Calculated properties

* GeO8SnZr2 [I-42m]: GGA-PBEsol (remark: doubtful: it includes the strain energy of another functional's geometry) energy of mixing from Zr3GeO8 and Sn3GeO8 in the I-42m structure 19.26 meV/atom